Calculated properties

At the optB86b-vdW level, ilmenite-type potassium metaantimonate shows a formation energy per atom of -1.73 eV atom⁻¹.
According to r2SCAN, cubic VRu<sub>2</sub>Be [Fm-3m] has a formation energy per atom of -0.41 eV atom⁻¹.
According to r2SCAN+U, Li2NiSnO4 [P2/m] (remark: the crystal is unstable) has an energy required to liberate one O<sub>2</sub> molecule of 4.61 eV per molecule.
At the HSE06 level, monoclinic Na<sub>2</sub>CrF<sub>4</sub> [P2<sub>1</sub>/c] (remark: the magnetic order is undecided) shows a net magnetization of 0.57 μ_B/atom.
At the r2SCAN level, triclinic Cs<sub>8</sub>Mg<sub>4</sub>MoO<sub>4</sub>(SeO<sub>4</sub>)<sub>7</sub>·24H<sub>2</sub>O [P1] shows a formation energy per atom of -1.33 eV atom⁻¹.
According to RPBE, the (001) surface of Ti3Tc2In [P4/mmm] has a *OH adsorption energy ΔE from RPBE of -1.55 eV, a DFT-RPBE adsorption energy E<sub>ads</sub> of Cl of -2.15 eV and an E<sub>ads</sub>(Cl) − E<sub>ads</sub>(OH) (RPBE) of -0.598 eV.
According to r2SCAN, RhPd23Sb12Te12 [R3] has a compression modulus of 109 GPa.
According to HSE06, trigonal scandium tellurate [P321] has a theoretical minimum vertical gap between the valence and conduction bands of 5.16 eV, a crystal density of 4.90 g/cm³ and an E<sub>hull</sub> (compound itself excluded from the hull) of -89 meV/atom.
At the RPBE level, the (131) orthorhombic FeCo<sub>6</sub>Al<sub>5</sub> surface [Cmmm] shows a surface formation energy of 2.23 J m-2.
According to r2SCAN, Pt15MoSe16 [Fmm2] has a crystal density of 10.20 g/cm³, an E<sub>hull</sub> (compound itself excluded from the hull) of 93 meV/atom and a cohesive energy E<sub>c</sub> of 4.43 eV atom⁻¹.
According to r2SCAN, monoclinic Ca<sub>3</sub>La<sub>2</sub>Ag<sub>3</sub>NbF<sub>18</sub> [Pm] has a V/N of 13.3 Å³ per atom.
At the r2SCAN+rVV10 level, monoclinic KAgPS<sub>3</sub> [C2/m] shows a crystal density of 3.22 g/cm³, an E<sub>hull</sub> (compound itself excluded from the hull) of 16 meV/atom and a cohesive energy E<sub>c</sub> of 3.50 eV atom⁻¹.
At the HSE06+D3 level, tetragonal Al<sub>2</sub>SnTe [I-42d] shows a net magnetization of 0.00 μ_B/atom.
At the HSEsol level, tetragonal Rb<sub>24</sub>HgCd<sub>7</sub>I<sub>40</sub> [I-4m2] shows a theoretical band-gap energy (incl. SOC) of 3.11 eV, a crystal density of 4.30 g/cm³ and an E<sub>hull</sub> (compound itself excluded from the hull) of 16 meV/atom.
At the r2SCAN+rVV10 level, Cd4MnTe5 [I-4] shows a compression modulus of 43 GPa.
According to r2SCAN, monoclinic KAg<sub>11</sub>V<sub>12</sub>F<sub>72</sub> [C2/m] has a net magnetization of 0.00 μ_B/atom.
At the r2SCAN level, the (10-11) rhombohedral La<sub>2</sub>Au<sub>17</sub> surface [R-3m] shows a surface formation energy of 0.83 J m-2.
According to r2SCAN, the (100) orthorhombic AuSc<sub>16</sub>Mo<sub>7</sub>O<sub>48</sub> surface [Fmmm] has a surface formation energy of 0.82 J m-2.
At the r2SCAN+rVV10 level, the (111) surface of Ca2SnO4 [Pbam] shows an EA (semi-local DFT) of 2.08 eV and an ionization potential (semilocal DFT) of 5.58 eV.
At the r2SCAN level, the (331) cubic Sc<sub>2</sub>RuRh surface [Fm-3m] shows an electron work function of 3.80 eV.
At the the study of adsorption in HSE06+D4 (starting from r2SCAN+rVV10's structures) level, the (010) surface of Ag2C6H3O4SBr·H2O [P21/c] shows an energy of adsorption of CO from the D4-corrected HSE06 hybrid functional of -0.45 eV.
At the r2SCAN level, the (02-1) triclinic NaTbSi<sub>2</sub>O<sub>6</sub> surface [P-1] (remark: perhaps lowered by a distortion) shows a surface formation energy of 1.26 J m-2.
According to r2SCAN, the (11-1) surface of BiScO4 [P2/c] has a surface formation energy of 1.18 J m-2.
According to r2SCAN+rVV10, NaSbP2S6 [P21] has a crystal density of 2.92 g/cm³, an E<sub>hull</sub> (compound itself excluded from the hull) of 8 meV/atom and a cohesive energy E<sub>c</sub> of 3.48 eV atom⁻¹.
According to r2SCAN, the (114) surface of Mn2Pd7Sn3 [I4/mmm] has a surface formation energy of 1.26 J m-2.
At the HSE06 level, monoclinic Na<sub>2</sub>Ga<sub>2</sub>S<sub>3</sub> [C2/m] shows a theoretical minimum vertical gap between the valence and conduction bands of 2.93 eV and a theoretical band-gap energy (incl. SOC) of 2.93 eV.
At the r2SCAN level, orthorhombic Zr<sub>2</sub>TiN [C222<sub>1</sub>] shows a formation energy per atom of -1.01 eV atom⁻¹.
According to r2SCAN+rVV10, the point defect V<sub>Se</sub><sup>0</sup> in stannite CuZn<sub>2</sub>InSe<sub>4</sub> has a change in net magnetic moment per vacancy of 0.00 μB.
According to RPBE, the (01-12) trigonal Fe<sub>2</sub>Co<sub>3</sub>Si surface [P-3m1] (slab: large) has a DFT-RPBE adsorption energy E<sub>ads</sub> of H of -0.55 eV, a DFT-RPBE adsorption energy E<sub>ads</sub> of N of -0.32 eV and a RPBE adsorption energy difference E<sub>ads</sub>(H) − E<sub>ads</sub>(N) of -0.226 eV.
According to r2SCAN, La31Ti [Pm-3m] has a V/N of 37.2 Å³ per atom.
According to HSE06+D3, orthorhombic samarium(III) sulfide [Pnma] has a V/N of 21.8 Å³ per atom.
According to r2SCAN, the (311) cubic double perovskite Ba<sub>2</sub>YbTaO<sub>6</sub> surface (remark: may be polar) has a surface formation energy of 1.36 J m-2.